DFT results

WMo3S6Se2 (Pm) (+1% uniaxial strain along [010], other dimensions held) was studied in PBE0@PBE, where its calculated energy gap equals 1.98 eV.
Within PBE0, Zn<sub>2</sub>SSe (P3m1, trigonal) is found to have a calculated energy gap of 3.19 eV.
Within DFT-PBEsol, SnGeSi<sub>2</sub>S<sub>8</sub> (Imm2, orthorhombic) is found to have a calculated energy gap of 0.00 eV.
LaCuS<sub>2</sub> (P2<sub>1</sub>/c, monoclinic) (at p = 16 GPa) was studied in DFT-PBE, where its calculated energy gap equals 0.93 eV.
In the lab, Mg3La (Fm-3m) shows a band gap of 0 eV (a metal, no gap). Within PBEsol+SOC, Mg3La (Fm-3m) is found to have a calculated energy gap of 0.00 eV.
BiVC<sub>2</sub> (P6<sub>3</sub>mc, hexagonal) ((0001)-plane biaxial strain: +1.2%) was studied in DFT (LDA) (remark: doubtful: so small a gap may close between the k-points), where its calculated energy gap equals 0.09 eV.
monoclinic TiO (C2/m) (-3% biaxial strain in the (001) plane, other dimensions held) was studied in DFT-PBE, where its calculated energy gap equals 0.00 eV.
PbCd<sub>5</sub>S<sub>2</sub>Se<sub>4</sub> (Cm, monoclinic) (uniaxial strain ε = +0.75% along [010]) was studied in PBE0, where its calculated energy gap equals 2.15 eV.